DFT results

* CH3CH2OH adsorbed on the Mo(110) surface precovered with 2.9 × 10^14 (CH3)3CN/cm², in-plane cell area 1.75 nm²: rev-vdW-DF2 nearest surface Mo distance from adsorbate O 2.33 angstrom, d_max(C-H) within the adsorbate 1.11 angstrom, internal C-C bond length of the adsorbate 1.51 angstrom, carbon–oxygen bond length in the adsorbate 1.45 angstrom, oxygen–hydrogen bond length in the adsorbate 0.99 angstrom